{"compound": "amorphous HfO2 with 6.7 F per nm²", "system": "bis(ethylcyclopentadienyl)ruthenium adsorbed on a full inhibitor layer of aniline (bound by aniline → aniline*; 3.3 per nm²), less one molecule per cell,, 1.19 nm² cell", "method": "rev-vdW-DF2//r2SCAN+rVV10", "remark": "not checked against measurements; one patch of a glass that a learned potential made; the slab has a lower form", "energy of molecular adsorption, with negative values meaning bound [eV]": -0.97}
{"compound": "TiN(111) terminated by a full O overlayer where the next N plane would sit, with one H per three O", "system": "bis(ethylbenzene)molybdenum adsorbed, 1.62 nm² cell", "method": "RPBE//r2SCAN+rVV10", "remark": "not checked against measurements", "energy of molecular adsorption, with negative values meaning bound [eV]": 0.31}
{"compound": "SiO2 (amorphous, dried, strained exposed Si, 1.4 free OH/nm²)", "system": "reaction C6H6N* + H2 → aniline + H* at a full inhibitor layer of aniline (bound by aniline → C6H6N* + H*; 1.4 per nm²), 1.45 nm² cell, gas at 10 Pa", "method": "transition-state theory on rev-vdW-DF2//r2SCAN+rVV10", "remark": "r2SCAN+rVV10 missed its lab check on layers' densities and losses; one patch of a glass that a learned potential made; the slab has a lower form", "activation energy from the local Arrhenius slope for gaseous product desorption at 250 °C [eV]": 0.37, "log10 k_des (k_des in s⁻¹) for the gaseous product at 250 °C": 12.4}
{"compound": "clean tungsten (110) surface", "system": "reaction SiH(NMe2)3 → Si(NMe2)3* + H* (SiH(NMe2)3 = tris(dimethylamino)silane) at a full inhibitor layer of butanethiol (bound by BuSH → C4H9S* + ½ H2; 6.1 per nm²), 1.48 nm² cell, gas at 10 Pa", "method": "transition-state theory on rev-vdW-DF2//r2SCAN+rVV10", "remark": "not checked against measurements; from a constrained structure, not a true saddle; the final products' energy is unknown; the inhibitors move aside, over an unknown barrier; with estimated vibrations", "log10 of the net turnover frequency in s⁻¹ at 150 °C, neglecting competing reactions": -96.2, "log10 of the net turnover frequency in s⁻¹ at 250 °C, neglecting competing reactions": -78.6, "log10 of the net turnover frequency in s⁻¹ at 350 °C, neglecting competing reactions": -66.6}
{"compound": "clean ruthenium (0001) surface", "system": "H2 adsorbed on a full inhibitor layer of 2,2,6,6-tetramethyl-3,5-heptanedione (enol) (bound by Hthd → C11H19O2* + ½ H2; 1.9 per nm²), 1.57 nm² cell", "method": "transition-state theory on rev-vdW-DF2//r2SCAN+rVV10", "remark": "r2SCAN+rVV10 missed its lab check on layers' densities and losses", "activation energy of non-dissociative desorption at 250 °C (Arrhenius) [eV]": 0.41, "150 °C rate constant for desorption as the intact molecule, as log10(k/s⁻¹)": 10.3, "250 °C rate constant for desorption as the intact molecule, as log10(k/s⁻¹)": 11.2, "350 °C rate constant for desorption as the intact molecule, as log10(k/s⁻¹)": 11.8, "450 °C rate constant for desorption as the intact molecule, as log10(k/s⁻¹)": 12.3}
{"compound": "clean copper (111) surface", "system": "bis(acetylacetonato)dicarbonylruthenium adsorbed on a full inhibitor layer of butanethiol (bound by BuSH → C4H9S* + ½ H2; 6.1 per nm²), less one molecule per cell,, 1.48 nm² cell", "method": "transition-state theory on optB88-vdW//r2SCAN+rVV10", "remark": "not checked against measurements; with estimated vibrations", "activation energy of non-dissociative desorption at 250 °C (Arrhenius) [eV]": 1.10, "150 °C rate constant for desorption as the intact molecule, as log10(k/s⁻¹)": 5.6, "250 °C rate constant for desorption as the intact molecule, as log10(k/s⁻¹)": 8.1, "350 °C rate constant for desorption as the intact molecule, as log10(k/s⁻¹)": 9.8}